DFT results

Formula, Space group, Theory, Remark, Result
RuAgRb2Br6, C2/m, r2SCAN+rVV10, -, mean Bader charge (Rb) 0.86 e; mean Bader charge (Ag) 0.51 e; mean Bader charge (Ru) 0.93 e; mean Bader charge (Br) -0.53 e
RuCd2Na3O6, C2/m, r2SCAN shifted to the HSE06 gap, -, refractive index at long wavelengths 2.21; electronic permittivity 4.89; refractive index at 589 nm 2.43; birefringence at long wavelengths 0.267; birefringence at 589 nm 0.444; onset of direct absorption at 1 per μm 2.53 eV
SnSr2SbAs, P21/m, r2SCAN+rVV10 shifted to the HSE06 gap, -, theoretical onset above band gap 0.47 eV; onset of direct absorption at 10 per μm 2.01 eV; direct absorption at 589 nm 16 per μm; efficiency of an ideal solar cell 0.5 μm thick by direct absorption 15.9 %
ZnRh4Sr2As3, P-4m2, DFT (r2SCAN), -, interband ε2 (0.5 eV) 47; interband ε2 (0.75 eV) 35; interband ε2 (1 eV) 30; interband ε2 (1.25 eV) 27; interband ε2 (1.5 eV) 21; interband ε2 (2 eV) 15
Fe9Zr2Y, R-3m, DFT (r2SCAN), -, "electrons per atom (filled shells, Y 4d) 2.4; band centre from the Fermi level (filled shells, Y 4d) -2.29 eV; electrons per atom (filled shells, Zr 4d) 3.1; band centre from the Fermi level (filled shells, Zr 4d) -2.18 eV; electrons per atom (filled shells, Fe 3d) 6.8; band centre from the Fermi level (filled shells, Fe 3d) -2.35 eV"
Zn2KRb3F9, P-3m1, DFT (r2SCAN), -, resistivity times mean free path along worst axis 189 ×10⁻¹⁶ Ω m²; spin polarisation of current -100 %
Pm2NdTl3Te6, C2/m, hybrid DFT (HSE06), 4f levels left out, theoretical least direct gap 1.80 eV; theoretical band gap with spin-orbit coupling 0.81 eV; theoretical least direct gap with spin-orbit coupling 1.63 eV
Sr2Si2Se5, P21/c, r2SCAN+rVV10, -, elastic constant (C46) -3.1 GPa
Ni4La2Sb3P, P-4m2, DFT (r2SCAN), -, nearest neighbours (Ni–P) 2.45 Å; nearest neighbours (Ni–Sb) 2.45 Å; nearest neighbours (La–Sb) 3.27 Å
Ga2PtSr, Cmcm, DFT (r2SCAN), -, nearest neighbours (Pt–Ga) 2.58 Å; nearest neighbours (Sr–Pt) 3.09 Å
TiZr2Pb3O9, Cm, r2SCAN+SOC, -, valence spin splitting 12 meV; valence spin splitting coefficient α 0.36 eV Å; conduction spin splitting 15 meV; conduction spin splitting coefficient α 0.34 eV Å
In2Co3S2, R-3m, DFT (r2SCAN), -, reflectance (450 nm) 41 %; reflectance (550 nm) 44 %; reflectance (633 nm) 48 %; reflectance (650 nm) 48 %
AlCu3, I4/mmm, DFT (r2SCAN), -, plasma frequency 8.47 eV; rms Fermi velocity 10.4 ×10⁵ m/s; resistivity times mean free path 7.47 ×10⁻¹⁶ Ω m²; lowest plasma frequency 8.08 eV; highest plasma frequency 8.66 eV; resistivity times mean free path along best axis 7.42 ×10⁻¹⁶ Ω m²
AgSc3C, R-3c, DFT (r2SCAN), -, mean Bader charge (Sc) 1.56 e; mean Bader charge (Ag) -2.31 e; mean Bader charge (C) -2.39 e
InCaKCl6, P-31c, r2SCAN+SOC, -, r2SCAN gap with the coupling 4.53 eV
CuLa4Te3, Cmmm, r2SCAN+rVV10, -, states at Fermi level with spin-orbit coupling 0.74 per eV per atom
WMn4Al, F-43m, DFT (r2SCAN), "metallic, and in good metals electrons carry most of the heat", bulk over shear modulus 1.65; longitudinal sound speed 5.58 km/s; transverse sound speed 3.23 km/s; mean sound speed 3.59 km/s; Debye temperature 458 K; minimum lattice thermal conductivity 1.2 W/(m K)
Rh2IrIn3, Cmmm, DFT (r2SCAN), -, colour CIELAB (L*) 74; colour CIELAB (a*) 2; colour CIELAB (b*) 5; colour CIELAB (C*) 6
Sn4Rh2Y3, C2/m, DFT (r2SCAN), -, mean Bader charge (Y) 1.63 e; mean Bader charge (Rh) -1.07 e; mean Bader charge (Sn) -0.69 e
TlAlPo2, I4/mcm, hybrid DFT (HSE06), -, theoretical band gap 0.58 eV
ZnIrTi4, C2/m, DFT (r2SCAN), -, resistivity times mean free path along worst axis 33.1 ×10⁻¹⁶ Ω m²
BaPdPtBi2, P21/m, r2SCAN+rVV10, -, nearest neighbours (Pd–Bi) 2.75 Å; nearest neighbours (Pt–Bi) 2.76 Å; nearest neighbours (Ba–Pd) 3.32 Å
VCdRbCl6, C2, r2SCAN+U+rVV10, -, energy above hull 34 meV/atom; density 2.92 g/cm³
PdCu4S4, I-42m, DFT (r2SCAN), -, volume 16.9 Å³/atom